First-principles data

According to r2SCAN+U, CoGaTeO6 in P42nm (calculated at 300 K) has a wavenumber below which modes carry 50% of the heat in a polycrystal with 100 nm grains of 133 cm⁻¹ and a wavenumber below which modes carry 90% of the heat in a polycrystal with 100 nm grains of 267 cm⁻¹.
At the DFT (r2SCAN) level, Li2ZnGeO4 in Pc (calculated at 300 K) shows a wavenumber below which modes carry 50% of the heat in a polycrystal with 100 nm grains of 80 cm⁻¹ and a wavenumber below which modes carry 90% of the heat in a polycrystal with 100 nm grains of 188 cm⁻¹.
According to DFT (r2SCAN), Zr3O3N2 in Cm (calculated at 300 K) has a wavenumber below which modes carry 50% of the heat in a polycrystal with 100 nm grains of 96 cm⁻¹ and a wavenumber below which modes carry 90% of the heat in a polycrystal with 100 nm grains of 255 cm⁻¹.
At the DFT (r2SCAN) level, Al2O3 in Pbcn (calculated at 600 K) shows a wavenumber below which modes carry 50% of the heat in a polycrystal with 100 nm grains of 197 cm⁻¹ and a wavenumber below which modes carry 90% of the heat in a polycrystal with 100 nm grains of 481 cm⁻¹.